DFT results

Within the study of a defect in HSE06 (with r2SCAN+rVV10's lattice and size correction), interstitial selenium (Se_i) in HfSe2S (P21/m) is found to have a donor ionisation energy EC − ED calculated with HSE06 of 0.90 eV. Within the study of a defect in HSE06 (in r2SCAN's lattice), a tungsten-on-calcium antisite defect (W_Ca) in WCa2O5 (P21/c) is found to have a donor ionisation energy EC − ED calculated with HSE06 of 0.79 eV, an acceptor transition level of the defect above the valence band maximum (HSE06) of 3.60 eV and a deepest defect transition level measured from the nearer of the VBM and CBM (HSE06) of 1.10 eV. Chlorine on the selenium site (Cl_Se) in CdMg2Se3 (Cc) was studied in the study of a defect in HSE06 (with r2SCAN+rVV10's lattice and size correction), where its donor ionisation energy EC − ED calculated with HSE06 equals 0.06 eV, its acceptor transition level of the defect above the valence band maximum (HSE06) equals 2.82 eV and its deepest defect transition level measured from the nearer of the VBM and CBM (HSE06) equals 0.06 eV. Within the study of a defect in HSE06 (with r2SCAN+rVV10's lattice and size correction), carbon in an interstitial position (C_i) in WSn2O5 (P21/c) is found to have a donor ionisation energy EC − ED calculated with HSE06 of 1.41 eV, an acceptor transition level of the defect above the valence band maximum (HSE06) of 1.78 eV and a deepest defect transition level measured from the nearer of the VBM and CBM (HSE06) of 1.45 eV. Within the study of a defect in HSE06 (with r2SCAN+rVV10's lattice and size correction), gallium on the germanium site (Ga_Ge) in Bi2GeTe4 (R-3m) is found to have a donor ionisation energy EC − ED calculated with HSE06 of 0.72 eV, an acceptor transition level of the defect above the valence band maximum (HSE06) of 0.28 eV and a deepest defect transition level measured from the nearer of the VBM and CBM (HSE06) of 0.28 eV. Within the study of a defect in HSE06 (with r2SCAN's lattice and size correction), Ta on Al's site in Ga7AlP8 (F-43m) is found to have a donor ionisation energy EC − ED calculated with HSE06 of 1.40 eV, an acceptor transition level of the defect above the valence band maximum (HSE06) of 2.24 eV and a deepest defect transition level measured from the nearer of the VBM and CBM (HSE06) of 0.86 eV. Arsenic on the zinc site (As_Zn) in Be3ZnTe4 (P-43m) was studied in the study of a defect in HSE06 (with r2SCAN's lattice and size correction), where its donor ionisation energy EC − ED calculated with HSE06 equals 1.22 eV, its acceptor transition level of the defect above the valence band maximum (HSE06) equals 1.87 eV and its deepest defect transition level measured from the nearer of the VBM and CBM (HSE06) equals 1.22 eV. Nickel on the germanium site (Ni_Ge) in alpha-Ga4GeO8 (C2/m) was studied in the study of a defect in HSE06 (with r2SCAN's lattice and size correction), where its donor ionisation energy EC − ED calculated with HSE06 equals 3.74 eV, its acceptor transition level of the defect above the valence band maximum (HSE06) equals 1.57 eV and its deepest defect transition level measured from the nearer of the VBM and CBM (HSE06) equals 1.57 eV. Within the study of a defect in HSE06 (with r2SCAN's lattice and size correction), As on Ge's site in Sc2Ge2O7 (Fd-3m) is found to have a donor ionisation energy EC − ED calculated with HSE06 of 1.40 eV, an acceptor transition level of the defect above the valence band maximum (HSE06) of 4.20 eV and a deepest defect transition level measured from the nearer of the VBM and CBM (HSE06) of 1.40 eV. W on Si's site in Cd2SnSiAs4 (I-4) was studied in the study of a defect in HSE06 (with r2SCAN+rVV10's lattice and size correction), where its donor ionisation energy EC − ED calculated with HSE06 equals 0.35 eV and its deepest defect transition level measured from the nearer of the VBM and CBM (HSE06) equals 0.35 eV. Selenium on the arsenic site (Se_As) in Be2GeSiAs4 (I-4) was studied in a hydrogen-like model (on r2SCAN's band mass) (remark: a hydrogen-like estimate), where its donor ionisation energy EC − ED calculated with HSE06 equals 0.03 eV and its deepest defect transition level measured from the nearer of the VBM and CBM (HSE06) equals 0.03 eV. Interstitial Zn in Tl2HfO3 (P21/m) was studied in a hydrogen-like model (on r2SCAN+rVV10's band mass) (remark: a hydrogen-like estimate), where its donor ionisation energy EC − ED calculated with HSE06 equals 0.01 eV and its deepest defect transition level measured from the nearer of the VBM and CBM (HSE06) equals 0.04 eV. Within a hydrogen-like model (on r2SCAN+rVV10's band mass), interstitial Cu in 2H-WS2 (P63/mmc) (remark: a hydrogen-like estimate) is found to have a donor ionisation energy EC − ED calculated with HSE06 of 0.08 eV and a deepest defect transition level measured from the nearer of the VBM and CBM (HSE06) of 0.08 eV. Within a hydrogen-like model (on r2SCAN+rVV10's band mass), Sn on Cu's site in Cu2ZnGeTe3S (Cm) (remark: a hydrogen-like estimate) is found to have a donor ionisation energy EC − ED calculated with HSE06 of 0.02 eV and a deepest defect transition level measured from the nearer of the VBM and CBM (HSE06) of 0.02 eV. Within the study of a defect in HSE06 (with r2SCAN's lattice and size correction), Sn on Zn's site in ZnBe2Se3 (Cc) is found to have a donor ionisation energy EC − ED calculated with HSE06 of 1.91 eV, an acceptor transition level of the defect above the valence band maximum (HSE06) of 3.40 eV and a deepest defect transition level measured from the nearer of the VBM and CBM (HSE06) of 1.61 eV. Within the study of a defect in HSE06 (with r2SCAN's lattice and size correction), oxygen in an interstitial position (O_i) in InAsS4 (I-4) is found to have a donor ionisation energy EC − ED calculated with HSE06 of 2.23 eV, an acceptor transition level of the defect above the valence band maximum (HSE06) of 2.71 eV and a deepest defect transition level measured from the nearer of the VBM and CBM (HSE06) of 0.88 eV. Within the study of a defect in HSE06 (on r2SCAN's structures), vanadium on the silicon site in wurtzite silicon carbide is found to have a donor ionisation energy EC − ED calculated with HSE06 of 2.12 eV, an acceptor transition level of the defect above the valence band maximum (HSE06) of 1.87 eV and a deepest defect transition level measured from the nearer of the VBM and CBM (HSE06) of 1.29 eV. Copper in an interstitial position (Cu_i) in Bi2O6S (C2/c) was studied in the study of a defect in HSE06 (with r2SCAN's lattice and size correction), where its donor ionisation energy EC − ED calculated with HSE06 equals 0.96 eV, its acceptor transition level of the defect above the valence band maximum (HSE06) equals 3.11 eV and its deepest defect transition level measured from the nearer of the VBM and CBM (HSE06) equals 1.39 eV. An arsenic-on-gallium antisite defect (As_Ga) in GaInAsP (R3m) was studied in the study of a defect in HSE06 (with r2SCAN+rVV10's lattice and size correction), where its donor ionisation energy EC − ED calculated with HSE06 equals 0.56 eV and its deepest defect transition level measured from the nearer of the VBM and CBM (HSE06) equals 0.17 eV. Sulfur on the phosphorus site (S_P) in tin(II) metaphosphate (Pbca) was studied in the study of a defect in HSE06 (in r2SCAN+rVV10's lattice), where its donor ionisation energy EC − ED calculated with HSE06 equals 3.18 eV, its acceptor transition level of the defect above the valence band maximum (HSE06) equals 1.70 eV and its deepest defect transition level measured from the nearer of the VBM and CBM (HSE06) equals 1.70 eV. Within the study of a defect in HSE06 (with r2SCAN+rVV10's lattice and size correction), Bi on Sn's site in SnPOF7 (Pbca) is found to have a donor ionisation energy EC − ED calculated with HSE06 of 5.06 eV, an acceptor transition level of the defect above the valence band maximum (HSE06) of 2.89 eV and a deepest defect transition level measured from the nearer of the VBM and CBM (HSE06) of 2.89 eV. Nickel in an interstitial position (Ni_i) in cubic zinc selenide was studied in the study of a defect in HSE06 (with r2SCAN's lattice and size correction), where its donor ionisation energy EC − ED calculated with HSE06 equals 0.52 eV and its deepest defect transition level measured from the nearer of the VBM and CBM (HSE06) equals 0.52 eV. Sb on Mg's site in MgZn7Se8 (F-43m) was studied in the study of a defect in HSE06 (with r2SCAN's lattice and size correction), where its donor ionisation energy EC − ED calculated with HSE06 equals 0.45 eV and its deepest defect transition level measured from the nearer of the VBM and CBM (HSE06) equals 0.57 eV. Selenium on the niobium site (Se_Nb) in Nb2Sr6O11 (P1) was studied in the study of a defect in HSE06 (with r2SCAN's lattice and size correction), where its donor ionisation energy EC − ED calculated with HSE06 equals 2.51 eV, its acceptor transition level of the defect above the valence band maximum (HSE06) equals 2.63 eV and its deepest defect transition level measured from the nearer of the VBM and CBM (HSE06) equals 2.51 eV. Chlorine on the oxygen site (Cl_O) in Sn3GeO8 (Immm) was studied in a hydrogen-like model (on r2SCAN's band mass) (remark: a hydrogen-like estimate), where its donor ionisation energy EC − ED calculated with HSE06 equals 0.02 eV and its deepest defect transition level measured from the nearer of the VBM and CBM (HSE06) equals 0.02 eV. Within the study of a defect in HSE06 (with r2SCAN's lattice and size correction), fluorine in an interstitial position (F_i) in monoclinic zirconia (P21/c) is found to have a donor ionisation energy EC − ED calculated with HSE06 of 3.38 eV, an acceptor transition level of the defect above the valence band maximum (HSE06) of 1.88 eV and a deepest defect transition level measured from the nearer of the VBM and CBM (HSE06) of 1.88 eV. Bismuth on the magnesium site (Bi_Mg) in anti-bixbyite magnesium nitride was studied in a hydrogen-like model (on r2SCAN's band mass) (remark: a hydrogen-like estimate), where its donor ionisation energy EC − ED calculated with HSE06 equals 0.03 eV. Within the study of a defect in HSE06 (with r2SCAN's lattice and size correction), an oxygen-on-zirconium antisite defect (O_Zr) in Zr3Er4O12 (P-1) (remark: 4f levels left out) is found to have a donor ionisation energy EC − ED calculated with HSE06 of 4.42 eV, an acceptor transition level of the defect above the valence band maximum (HSE06) of 1.47 eV and a deepest defect transition level measured from the nearer of the VBM and CBM (HSE06) of 2.88 eV. Within the study of a defect in HSE06 (on r2SCAN's structures), fluorine on the oxygen site (F_O) in Zr3HfO8 (P1) is found to have a donor ionisation energy EC − ED calculated with HSE06 of 0.34 eV, an acceptor transition level of the defect above the valence band maximum (HSE06) of 5.20 eV and a deepest defect transition level measured from the nearer of the VBM and CBM (HSE06) of 0.34 eV. Within the study of a defect in HSE06 (with r2SCAN's lattice and size correction), tungsten in an interstitial position (W_i) in layered hexagonal MoMgN2 is found to have a donor ionisation energy EC − ED calculated with HSE06 of 0.72 eV and a deepest defect transition level measured from the nearer of the VBM and CBM (HSE06) of 0.41 eV. Within the study of a defect in HSE06 (with r2SCAN+rVV10's lattice and size correction), vanadium on the antimony site in Sb4Se3S3 (Pmc21) is found to have a donor ionisation energy EC − ED calculated with HSE06 of 1.12 eV, an acceptor transition level of the defect above the valence band maximum (HSE06) of 0.79 eV and a deepest defect transition level measured from the nearer of the VBM and CBM (HSE06) of 0.72 eV. Niobium on the gallium site (Nb_Ga) in Ga7ScN8 (Cm) was studied in the study of a defect in HSE06 (with r2SCAN's lattice and size correction), where its donor ionisation energy EC − ED calculated with HSE06 equals 0.31 eV and its deepest defect transition level measured from the nearer of the VBM and CBM (HSE06) equals 0.81 eV.